Calculated properties

formula, space group, case, functional, remark, result
α-cristobalite SiO2(101) with 4.9 single silanols per nm², -, "reaction O-GeCl3* + H2O → O-GeCl2(OH)* + HCl (co-reactant's ligand exchange; following O-H* + GeCl4 → O-GeCl3* + HCl; the grafted Ge is bonded to one O of the surface), 1.63 nm² cell", rev-vdW-DF2//r²SCAN+rVV10, not checked against measurements, "adsorption energy E_ads of the reactant (negative = exothermic) -0.69 eV; E(separated products) − E(separated reactants) 0.08 eV; reaction energy ΔE_r before product desorption, referenced to the separated reactants -0.37 eV; ΔE_des (gaseous product) 0.45 eV"
Rh(hfac)(CO)2 adsorbed on Rh(111) precovered with 2.5 I per nm², -, "1.57 nm² cell, hfac: hexafluoroacetylacetonate", rev-vdW-DF2, this method missed its lab check on clean surfaces, "surface binding energy of the adsorbate, E_b (negative if bound) -3.28 eV; adsorption energy penalty vs. the clean surface (positive = weaker binding) 0.10 eV"
the gas-phase ligand exchange ZrCl4 + BBr3 → ZrBrCl3 + BBr2Cl, -, -, transition-state theory with Eckart tunneling on PW6B95-D3(BJ)//ωB97X-D3(BJ), not checked against measurements, log10 of the bimolecular rate constant in cm³/(molecule·s) at 100 °C (high-pressure limit) -15.9; log10 of the bimolecular rate constant in cm³/(molecule·s) at 200 °C (high-pressure limit) -15.7; log10 of the bimolecular rate constant in cm³/(molecule·s) at 300 °C (high-pressure limit) -15.5; log10 of the bimolecular rate constant in cm³/(molecule·s) at 400 °C (high-pressure limit) -15.4
cassiterite (SnO2), -, "substitutional Cr impurity at the Sn site, charge -1, spin 3/2, about D2h symmetry, nucleus: Cr with 6 O at 2.02 to 2.03 Å, part of the defect and with the most spin", r²SCAN on HSE06 geometries, "transition-metal guests' couplings missed their lab check; the orbital term is left out, and may be large; in a test radical the isotropic part was over 25% off the all-electron value", isotropic ⁵³Cr hyperfine coupling constant 29.1 MHz; chromium-53 anisotropic hyperfine coupling T (A∥ = a_iso + 2T) 0.91 MHz
monoclinic HfO2, "P2_1/c, no. 14", "substitutional Ca impurity at the Hf site complexed with a substitutional N impurity at the O site, charge -2, spin 1/2, on the O site with 4 Hf at a mean 2.20 Å, about C1 symmetry, nucleus: O with 4 Hf at 2.11 to 2.30 Å, 2.6 Å from the atom with the most spin", PBEsol on HSE06 geometries, -, ¹⁷O Fermi contact term -11.4 MHz; anisotropic ¹⁷O hyperfine coupling constant b (A∥ = a + 2b) -5.96 MHz; Voronoi spin population of the atom 0.036 electrons
the gas-phase protolysis Al(CH3CH(CH3)O)(CH3O)(CH3) + CH3OH → Al(CH3CH(CH3)O)(CH3O)2 + CH4, -, -, transition-state theory with Eckart tunneling on PW6B95-D3(BJ)//ωB97X-D3(BJ), "the same calculation in ωB97M-V missed its lab check on rates; overstated, as the saddle lies below the reactants", log10 of the bimolecular rate constant in cm³/(molecule·s) at 100 °C (high-pressure limit) -13.9; log10 of the bimolecular rate constant in cm³/(molecule·s) at 200 °C (high-pressure limit) -14.1; log10 of the bimolecular rate constant in cm³/(molecule·s) at 300 °C (high-pressure limit) -14.2; log10 of the bimolecular rate constant in cm³/(molecule·s) at 400 °C (high-pressure limit) -14.3
bare Nb(110) surface, -, "ordered monolayer of the carboxylic acid C13H26O2 (R-COOH → RCOO* + ½ H2, R = dodecyl), molecules packed at 5.21 per nm², 2 to a cell", rev-vdW-DF2, "not checked against measurements; a carboxylate has bent over, and binds through its carbon too", reaction energy per molecule relative to the uncoated surface and gas-phase molecules (negative = favorable) -3.86 eV; reaction energy per unit area relative to the uncoated surface and gas-phase molecules (negative = favorable) -20.1 eV/nm²
H2O(a) → OH(a) + H(a) on Si-terminated Mo3Si(110) predosed to a coverage of 17.7 O atoms/nm², -, lateral cell area: 1.35 nm², RPBE//rev-vdW-DF2, "the layer has a lower arrangement that the search missed; the barrier may be far too high, as the path may not begin at the reactant's lowest pose; the surface itself rearranges; counts from the reactant's rearranged layer; the top may be too high, as its layer is in a higher form than the reactant's; may include a further rebuilding of the surface; only an estimate, as no saddle converged", "E_TS − E(gas-phase reactant) 1.52 eV; coverage-induced shift of the transition-state energy from its clean-surface value, both relative to the gas phase 0.76 eV"
substrate-free film of 7 cation layers cut parallel to (0001) from a wurtzite-type ZnO crystal (P63mc), -, "2×2 cell, with 2 × (OH⁻ added on the positive face and H⁺ added on the negative face), doped with 1 In for Zn and 1 N for O per 36 Å² cell, dopants in the outermost cation layer at the polarization's positive face", PBEsol on r²SCAN+rVV10 geometries, the same calculation in r2SCAN+rVV10 missed its lab check, "segregation energy of In from the film's middle, negative if favorable -0.966 eV per In"
"(0001) face of wurtzite-structure ZnO after hydroxylation, carrying 5.6 OH bridges per nm²", -, "surface O atom (bonded to 2 Zn, and to Zn of the adsorbate; 0.3 Å above the adsorbate-free surface's top heavy atom) beside the adsorbed product of the step O-ZnEt* + OH → O-Zn(OH)* + Et (earlier: ZnEt2 binds at O-H and loses Et as C2H6), at a coverage of 0.92/nm²", HSE06 ΔSCF on r²SCAN+rVV10 geometries, "its lab check passed, but had no case like this; the slab has an unscreened polarization field; the slab's own field lowers the top's lines by roughly 0.2 eV against the substrate's; the product may have lower forms", "O 1s BE (vs. E_vac of the adsorbate-free surface, one-point calibration to experiment) 532.18 eV; O 1s relative binding energy (substrate line set to zero) -0.94 eV"
single niobium atom on free-standing graphene with a V2(555-777) defect, -, "adsorption minimum, periodically repeated 70-atom sheet", r²SCAN+rVV10, -, work function Φ from the vacuum level on the atom's side 3.69 eV
"amorphous mixed oxide of indium, gallium and zinc in the atomic proportions 2:1:3", -, "O atom (bonded to 1 In and 3 Zn; 1.75 Å from the defect) at an O vacancy (charge +2; the missing O was bonded to 2 In and 2 Zn; nearest metals Zn at 1.8 Å, In at 2.6 Å, Zn at 2.6 Å, In at 2.7 Å and In at 3.4 Å)", HSE06 on r²SCAN geometries, "such values missed their lab check; a learned potential made the glass; includes a lasting rearrangement of the glass; the sign means little, as η is near 1", ¹⁷O quadrupole coupling constant (C_Q) 2.82 MHz
reaction Pt(CH3)2(cod)(g) + CH3CH2OH(g) → Pt(s) + cod(g) + CH3CHO(g) + 2 CH4(g), -, "cod: 1,5-cyclooctadiene", optB88-vdW//rev-vdW-DF2, "this method missed its lab check, putting depositions too far uphill", ΔE_rxn (electronic) -0.90 eV; reaction free energy at 200 °C with each gas at 1 bar -2.48 eV; reaction free energy at 300 °C with each gas at 1 bar -2.78 eV; reaction free energy at 400 °C with each gas at 1 bar -3.07 eV
"GaSe (monolayer, freestanding) with CH in place of one selenium atom", -, -, rev-vdW-DF2, -, lowest-energy charge state for a mid-gap Fermi level -1 e
Ar at the [1-10] Σ11 (332) symmetric tilt grain boundary in bcc Mo, -, one solute per 0.93 nm² of boundary area, GGA-PBEsol, the same calculation in r2SCAN missed its lab check, "ΔE_seg for the most stable segregation site, bulk Mo substitutional reference (negative = attractive) -1.51 eV"
reaction MoH2Cp2* → MoHCp2* + H* on Si-terminated tetragonal MoSi2(112) precovered with 4.8 CH3 per nm², -, lateral cell area: 1.65 nm², r²SCAN+rVV10//rev-vdW-DF2, "the same calculation in rev-vdW-DF2 missed its lab check on clean surfaces' barriers; the surface itself rearranges; the layer rearranges into a higher form than its reference, and a lower one may exist", activation energy from the adsorbed reactant 0.77 eV; E_TS − E(gas-phase reactant) 0.27 eV
"amorphous Si2N2O surface with 1.7 NH2/nm², 3.4 OH/nm² and 3.4 NH/nm²", -, "etch step (*N)(*O)2SiF + HF(g) → (*O)2SiF2 + *NH (HF breaking the Si-N back bond, with a neighbouring group of the surface as the proton's relay), Si site, starting neighbours F 1.59 Å, O 1.62 Å, O 1.62 Å, N 1.70 Å, the 1.70 Å bond breaks, 1.18 nm² surface cell", RPBE//r²SCAN+rVV10, "not checked against measurements; one patch of a glass that a learned potential made; one site of one small amorphous model; the surface is metastable, as it has a lower form", adsorption energy E_ads before reaction (negative = exothermic) -0.48 eV
bixbyite In2O3, -, "substitutional C impurity at the O site, spin state with total moment 0 μB for defect charge +6 and 1 μB for defect charge +5", DD-r²SCAN, it has rearranged away from the named sites; one charge is never the lowest (negative U); an unsure charge correction, mass-weighted atomic displacement between the relaxed +6 and +5 charge states 3.26 amu^½ Å; largest atomic displacement between the +6 and +5 charge states 0.18 Å
amorphous In-Ga-Zn oxide (In:Ga:Zn = 3:2:1), -, "O atom (bonded to 2 In and 1 Ga; 1.95 Å from the defect) at interstitial H (charge -1; as a hydroxyl; nearest metals Ga at 2.4 Å, In at 2.8 Å, In at 3.0 Å, In at 3.2 Å and Ga at 3.2 Å)", r²SCAN, "not checked against measurements; a learned potential made the glass; it may ionize in a larger cell; metals trap two of the electrons, and in HSE06 such forms are almost never as stable as charge +1; includes a lasting rearrangement of the glass; without the cell's charged background, about 0.2 eV higher per unit of positive charge; with the core hole its sign may differ", initial-state oxygen 1s core-electron binding energy minus its mean value in the film without defects -0.12 eV; initial-state ΔBE(O 1s) vs. the same atom without the defect 0.25 eV
interstitial F at the Σ3 (111)[1-10] symmetric tilt grain boundary in CsCl-type IrAl, -, one solute atom per 0.62 nm², GGA-PBEsol, not checked against measurements; the fracture surfaces are metastable, "change in ideal work of separation per segregant atom, Rice-Wang thermodynamic model, segregant at its most favourable site on either fracture surface (negative if embrittling) -2.20 eV"
AlN, -, "substitutional B impurity at the Al site complexed with a substitutional Ca impurity at the Al site, charge +1, spin 1, about C1 symmetry, nucleus: Al with 4 N at 1.87 to 1.90 Å, 4.31 Å from the atom with the most spin", HSE, the isotropic part lacks core polarization, isotropic ²⁷Al HFCC -14.5 MHz; ²⁷Al dipolar hyperfine coupling b (A_∥ = a_iso + 2b) 0.52 MHz
SiH4(a) → SiH3(a) + H(a) on Si-terminated CoSi2(111) predosed to a coverage of 9.9 Cl atoms/nm², -, lateral cell area: 1.12 nm², rev-vdW-DF2, "the layer has a lower arrangement that the search missed; the surface itself rearranges; the layer rearranges into a higher form than its reference, and a lower one may exist; may include a further rebuilding of the surface", "TS Si···H distance (bond cleavage) 1.97 Å; abs(ν_imag) at the TS, rigid slab 902 cm-1; net Bader charge of the adsorbate at the transition state -0.13 e; zero-point energy contribution to the forward activation barrier -0.03 eV"
enol tautomer of hexafluoroacetylacetone adsorbed on the bare GaN(10-10) surface, -, "adsorbed as the whole molecule, 1.01 per square nanometre", HSE06-D3//r²SCAN+rVV10, "not checked against measurements; at best metastable, as a reacted form is lower in r2SCAN+rVV10", "adsorption energy, negative when adsorption is favourable -2.82 eV"
hydroxylated (0001) surface of α-Al2O3 with OH coverages of 5.1 nm⁻² (terminal) and 5.1 nm⁻² (bridging), -, "Cl atom (bonded to Al of the surface; accepting an H bond from O) of reacted SiH2Cl2 (split into ClH3OSi (with OH from the slab, with no bond to the surface) and Cl (on Al)), at a coverage of 0.73/nm²", r²SCAN ΔSCF on r²SCAN+rVV10 geometries, "its lab check passed, but had no case like this; other products may be lower", "Cl 2p3/2 BE (vs. E_vac of the adsorbate-free surface, one-point calibration to experiment) 204.59 eV"